| Compound | Case | Functional | Remark | Electronic reaction energy [eV] | Reaction free energy with each gas at 1 bar (200 °C) [eV] | Reaction free energy with each gas at 1 bar (300 °C) [eV] | Reaction free energy with each gas at 1 bar (400 °C) [eV] |
|---|---|---|---|---|---|---|---|
| the reaction Mo(CH2CHCHCH2)3(g) + 6 N2H4(g) → Mo(s) + 12 HCN(g) + 15 H2(g) | - | RPBE//rev-vdW-DF2 | this method missed its lab check, putting depositions too far uphill | 10.45 | -6.98 | -9.79 | -12.63 |
| reaction Ru(PF3)5(g) + 15 chd(g) → Ru(s) + 15 C6H6(g) + 5 PH3(g) + 15 HF(g) | chd: 1,3-cyclohexadiene | RPBE//rev-vdW-DF2 | this method missed its lab check, putting depositions too far uphill | 2.73 | -11.74 | -14.34 | -16.96 |